DFT results

Task: estimate the r2SCAN result for FeB-type HfSi [Pnma].
Answer: lowest plasma frequency of any direction 2.85 eV, highest plasma frequency of any direction 3.06 eV, plasma frequency along a 2.91 eV, plasma frequency along b 3.06 eV, plasma frequency along c 2.85 eV and root-mean-square Fermi velocity 5.49 10⁵ m/s

Q: What does r2SCAN+rVV10 give for Ca2LaY5Te8 [P4/mmm]?
A: The lowest plasma frequency of any direction is 4.18 eV, the highest plasma frequency of any direction is 4.68 eV, the plasma frequency along a is 4.68 eV, the plasma frequency along b is 4.68 eV, the plasma frequency along c is 4.18 eV and the root-mean-square Fermi velocity is 6.92 10⁵ m/s.

Q: What does r2SCAN give for Hf3InN [Cmcm]?
A: The lowest plasma frequency of any direction is 2.29 eV, the highest plasma frequency of any direction is 5.27 eV, the plasma frequency along a is 5.27 eV, the plasma frequency along b is 2.29 eV, the plasma frequency along c is 3.16 eV and the root-mean-square Fermi velocity is 4.83 10⁵ m/s.

Task: estimate the r2SCAN+rVV10 result for PtTe6 [R-3].
Answer: lowest plasma frequency of any direction 5.55 eV, highest plasma frequency of any direction 5.68 eV, plasma frequency along a 5.55 eV, plasma frequency along b 5.55 eV, plasma frequency along c 5.68 eV and root-mean-square Fermi velocity 8.51 10⁵ m/s